Simulation summary

## Sr2FeO3Cl (P4/nmm), (100) surface, 3.9 Å film
MACE-MPA-0 (machine-learned potential) results
remark: not the ground state
E_surf: 0.6 J/m2